First-principles data

With r2SCAN, we obtain for gadolinium gold aluminum silicide (Gd₂AuAl₆Si₄) (R3̄m, #166) a mean Bader charge (Gd) of 1.50 e, a mean Bader charge (Au) of -4.01 e, a mean Bader charge (Al) of 1.85 e and a mean Bader charge (Si) of -2.53 e.
Calculations on V₅Cu intermetallic (Cmmm, #65) with r2SCAN yield a nearest neighbours (V–V) of 2.52 Å and a nearest neighbours (V–Cu) of 2.60 Å.
Calculations on palladium platinum germanide (Pd₃PtGe₄) (Pm, #6) with r2SCAN yield a volume of 16.2 Å³/atom.
Calculations on magnesium gallium germanide (Mg₂Ga₄Ge) (I4/mmm, #139) with r2SCAN yield a states at the Fermi level of 0.22 per eV per atom.
With r2SCAN, we obtain for CoIn2 (P4/mmm) a mean Bader basin volume (Co) of 14.5 Å³ and a mean Bader basin volume (In) of 22.1 Å³.
With r2SCAN, we obtain for magnesium zirconium germanide (MgZr₂Ge₂) (P4/mbm, #127) a volume of 19.1 Å³/atom.
With r2SCAN, we obtain for erbium nickel boride (Er₃Ni₁₃B₂) (P6/mmm, #191) an electrons per atom (filled shells, Er 5d) of 2.3, a band centre from the Fermi level (filled shells, Er 5d) of -2.99 eV, an electrons per atom (filled shells, Ni 3d) of 8.8, a band centre from the Fermi level (filled shells, Ni 3d) of -2.10 eV, an electrons per atom (filled shells, B 2p) of 2.7 and a band centre from the Fermi level (filled shells, B 2p) of -4.55 eV.
Calculations on LaAuBi intermetallic (R3̄m, #166) with r2SCAN+rVV10 yield a reflectance (450 nm) of 47 %, a reflectance (550 nm) of 42 %, a reflectance (633 nm) of 41 % and a reflectance (650 nm) of 41 %.